DFT results

Within PBE+U, ZnGeN₂ (R3̄m) is found to have a hole mass (harmonic mean over directions) of 0.682 m_e.